Calculated properties

Q: What does DFT (r2SCAN) give for GdBeB (P-6m2)?
A: The ρ_calc is 6.75 g/cm^3, the decomposition energy ΔEd (compound minus competing phases) is 162 meV per atom, the E_coh is 4.86 eV per atom and the electronic density of states at the Fermi level N(EF) is 0.40 per eV per atom.

Task: estimate the r²SCAN+rVV10 result for Sc4C2PI (R-3m).
Answer: ρ_calc 4.34 g/cm^3, decomposition energy ΔEd (compound minus competing phases) 33 meV per atom, E_coh 5.71 eV per atom and electronic density of states at the Fermi level N(EF) 0.11 per eV per atom

Task: estimate the r²SCAN+rVV10 result for YCBr (C2/m).
Answer: ρ_calc 4.67 g/cm^3, decomposition energy ΔEd (compound minus competing phases) -9 meV per atom, E_coh 5.82 eV per atom and electronic density of states at the Fermi level N(EF) 0.24 per eV per atom

Task: estimate the DFT (r2SCAN) result for Al2Sr2BaSi2 (Immm).
Answer: ρ_calc 3.43 g/cm^3, decomposition energy ΔEd (compound minus competing phases) 5 meV per atom, E_coh 3.63 eV per atom and electronic density of states at the Fermi level N(EF) 0.29 per eV per atom

Q: What does DFT (r2SCAN) give for Ti2CuSb3 (P-4m2)?
A: The ρ_calc is 7.35 g/cm^3, the decomposition energy ΔEd (compound minus competing phases) is 71 meV per atom, the E_coh is 3.81 eV per atom and the electronic density of states at the Fermi level N(EF) is 0.61 per eV per atom.

Q: What does DFT (r2SCAN) give for Rh2Ra (P4332)?
A: The ρ_calc is 9.19 g/cm^3, the E_coh is 4.20 eV per atom and the electronic density of states at the Fermi level N(EF) is 0.782 per eV per atom.

Task: estimate the vdW-DF3-opt2 result for Ga2MgTe4 (R-3m).
Answer: ρ_calc 5.21 g/cm^3 and electronic density of states at the Fermi level N(EF) 0.038 per eV per atom

Task: estimate the DFT (r2SCAN) result for Rh3YB2 (P6/mmm).
Answer: ρ_calc 8.87 g/cm^3, decomposition energy ΔEd (compound minus competing phases) -1 meV per atom, E_coh 6.24 eV per atom and electronic density of states at the Fermi level N(EF) 0.37 per eV per atom

Q: What does r²SCAN+rVV10 give for PtTeSe (C2/m)?
A: The ρ_calc is 9.74 g/cm^3, the decomposition energy ΔEd (compound minus competing phases) is 11 meV per atom, the E_coh is 4.20 eV per atom and the electronic density of states at the Fermi level N(EF) is 0.29 per eV per atom.

Q: What does r²SCAN+rVV10 give for SnTi2PbO6 (P-1)?
A: The ρ_calc is 5.98 g/cm^3, the decomposition energy ΔEd (compound minus competing phases) is 36 meV per atom and the E_coh is 5.93 eV per atom.

Q: What does r²SCAN+D4 give for lanthanum oxybromide (LaOBr) (Cmcm)?
A: The ρ_calc is 5.19 g/cm^3 and the decomposition energy ΔEd (compound minus competing phases) is 33 meV per atom.
Measurements on LaOBr (PbFCl type, P4/nmm) find a density of 6.11 g/cm³ (X-ray density from lattice constants, X-ray diffraction).

Q: What does r²SCAN+rVV10 give for CdSrClF3 (P4/nmm)?
A: The ρ_calc is 5.08 g/cm^3 and the E_coh is 4.29 eV per atom.